DFT results

A sheet of CuGaSTe (Pm) (1 layer) was studied in DFT (LDA), where its mean density of states in a window of roughly ±0.2 eV centred on EF equals 0.431 states/eV per atom.

The (001) surface of B20 NiSi (P213) (6.8 Å film) was studied in DFT-PBEsol, where its mean density of states in a window of roughly ±0.2 eV centred on EF equals 0.393 states/eV per atom.